Q: What does r²SCAN give for Pd3Pt4Zr2 (space group C2/m, No. 12)?
A: The DOS(EF) is 0.54 per eV per atom.

Task: estimate the r²SCAN result for CoFe2Ni3 (space group Cmmm, No. 65).
Answer: DOS(EF) 0.49 per eV per atom

Q: What does r²SCAN give for CoP3 skutterudite?
A: The DOS(EF) is 0.015 per eV per atom.

Q: What does r²SCAN give for ORhSc3 (space group Cmcm, No. 63)?
A: The DOS(EF) is 0.80 per eV per atom.

Q: What does r²SCAN give for BaSrGaSi (space group Amm2)?
A: The DOS(EF) is 0.45 per eV per atom.

Task: estimate the r²SCAN result for Sc2ZrN3 (space group Immm).
Answer: DOS(EF) 0.19 per eV per atom

Task: estimate the r2SCAN+U result for Ag2NiNpO6 (space group R-3, No. 148).
Answer: DOS(EF) 0.45 per eV per atom

Task: estimate the r²SCAN result for Ni5Cu2Zn5 (space group C2/m).
Answer: DOS(EF) 0.42 per eV per atom

Task: estimate the r²SCAN result for BMgNiRh2 (space group P4/mmm, No. 123).
Answer: DOS(EF) 0.41 per eV per atom

Task: estimate the r²SCAN result for IrO3 (space group P6322, No. 182).
Answer: DOS(EF) 0.63 per eV per atom

Q: What does r2SCAN+rVV10 give for La6Sb5Se (space group C2/m, No. 12)?
A: The DOS(EF) is 0.23 per eV per atom.

Q: What does r²SCAN give for CrGaMnMo (space group F-43m, No. 216)?
A: The DOS(EF) is 0.87 per eV per atom.

Q: What does r²SCAN give for Ba2Ge3Pt4Sb (space group P-4m2, No. 115)?
A: The DOS(EF) is 0.51 per eV per atom.

Q: What does r2SCAN+rVV10 give for Ce2Rb3S6Sr (space group C2/m, No. 12)?
A: The DOS(EF) is 0.90 per eV per atom.

Task: estimate the r²SCAN result for AgCu5Pd4 (space group P4/mmm, No. 123).
Answer: DOS(EF) 0.26 per eV per atom

Task: estimate the r²SCAN result for Al9MgNi (space group P63/mmc, No. 194).
Answer: DOS(EF) 0.30 per eV per atom

Task: estimate the r2SCAN+rVV10 result for Ag5Sn2Te7 (space group C2, No. 5).
Answer: DOS(EF) 0.37 per eV per atom

Task: estimate the r²SCAN result for Nb5Ta7 (space group Immm, No. 71).
Answer: DOS(EF) 1.30 per eV per atom

Task: estimate the r²SCAN result for AuCaGa (space group Imm2, No. 44).
Answer: DOS(EF) 0.46 per eV per atom

Q: What does r²SCAN give for Al3IrPt2 (space group P4/mmm, No. 123)?
A: The DOS(EF) is 0.30 per eV per atom.

Task: estimate the r²SCAN result for GaMgSc3 (space group Cmcm, No. 63).
Answer: DOS(EF) 0.69 per eV per atom

Q: What does r²SCAN give for Rh2Sn4Sr3 (space group C2/m, No. 12)?
A: The DOS(EF) is 0.56 per eV per atom.

Q: What does r²SCAN give for Sc2YZn (space group Immm, No. 71)?
A: The DOS(EF) is 1.06 per eV per atom.

Task: estimate the r2SCAN+rVV10 result for BaIrSr3 (space group P21, No. 4).
Answer: DOS(EF) 0.61 per eV per atom